Q: What does r²SCAN+rVV10 give for MgHg2Te3 (Cc, no. 9)?
A: The density is 6.52 g/cm³, the energy above competing phases is 13 meV/atom and the cohesive energy is 2.22 eV/atom.

Q: What does r2SCAN give for Y3SbO7 (Cmcm, no. 63)?
A: The density is 5.72 g/cm³, the energy above competing phases is -53 meV/atom and the cohesive energy is 6.41 eV/atom.

Task: estimate the optB86b-vdW result for cadmium diarsenide (CdAs2) (I4_122, no. 98).
Answer: density 5.76 g/cm³ and energy above competing phases -13 meV/atom
Measurements on CdAs2 (I4122) find a density of 5.8 g/cm³ (directly measured).

Q: What does r2SCAN give for Zr3InC2 MAX phase?
A: The density is 6.86 g/cm³, the energy above competing phases is -14 meV/atom, the cohesive energy is 6.70 eV/atom and the states at Fermi level is 0.25 per eV per atom.

Q: What does rev-vdW-DF2 give for Sc2SBr2 (P3m1, no. 156)?
A: The density is 3.98 g/cm³, the energy above competing phases is 454 meV/atom and the states at Fermi level is 0.52 per eV per atom.

Q: What does r2SCAN give for Pb3SiO8 (Immm)?
A: The density is 8.70 g/cm³, the energy above competing phases is 170 meV/atom, the cohesive energy is 4.30 eV/atom and the states at Fermi level is 0.01 per eV per atom.

Task: estimate the r²SCAN+rVV10 result for Ga5As3Se3 (Pmm2, no. 25).
Answer: density 5.17 g/cm³, energy above competing phases 7 meV/atom and cohesive energy 3.50 eV/atom

Q: What does r2SCAN give for rock-salt YBi (Fm-3m)?
A: The density is 7.83 g/cm³, the energy above competing phases is -282 meV/atom, the cohesive energy is 4.33 eV/atom and the states at Fermi level is 0.11 per eV per atom.

Q: What does r2SCAN give for Fe4Zn9 (I-43m)?
A: The density is 7.70 g/cm³, the energy above competing phases is -8 meV/atom, the cohesive energy is 2.48 eV/atom and the states at Fermi level is 0.31 per eV per atom.

Q: What does r2SCAN give for AgGaCr4S8 (F-43m)?
A: The density is 4.14 g/cm³, the energy above competing phases is -29 meV/atom and the cohesive energy is 4.05 eV/atom.

Q: What does r²SCAN+rVV10 give for Sr3Pt2 (R-3)?
A: The density is 7.44 g/cm³, the energy above competing phases is -15 meV/atom, the cohesive energy is 4.38 eV/atom and the states at Fermi level is 0.39 per eV per atom.

Task: estimate the r²SCAN+rVV10 result for Fe7Co (P4/mmm, no. 123).
Answer: density 8.18 g/cm³, energy above competing phases 6 meV/atom, cohesive energy 4.99 eV/atom and states at Fermi level 0.59 per eV per atom